DFT results

According to r2SCAN meta-GGA, GaPdNiBa (P2/m) (1/1 superlattice) (remark: doubtful) has a lattice parameter along the a axis of 6.070 Å. At the HSE06+D3 level, a sheet of NiO2 shows a lattice parameter along the a axis of 2.764 Å, a mean nearest-neighbour distance of 1.849 Å and a thickness between the outermost atoms of 1.868 Å.